crystal & symmetry & case & theory & remark & result \\
\hline
monoclinic ordered CdSiAs1.5P0.5 & C2, monoclinic & - & r²SCAN+D4 & doubtful: it includes the strain energy of another functional's geometry & ΔHf -0.21 eV atom⁻¹ \\
orthorhombic ordered Rb0.5K0.5C(010) slab & Pnma, orthorhombic & 5.7 Å thick & hybrid DFT (HSE06) & - & mean nearest-neighbor separation 2.081 angstrom; z_max − z_min of the slab's atomic positions 3.000 angstrom; shortest interatomic distance 1.256 angstrom \\
Au2Ca4Sr & - & (001)-oriented slab, with a thickness of about 8 Å, orientation given in the ordered crystal's own axes & hybrid DFT (HSE06) & doubtful: this k-mesh is coarse for a metal & work function Φ 2.49 eV \\
monoclinic WSSe & Pm, monoclinic & 2D slab, thickness 1 layer & r²SCAN+D3(BJ) & - & CBM depth below vacuum 3.80 eV \\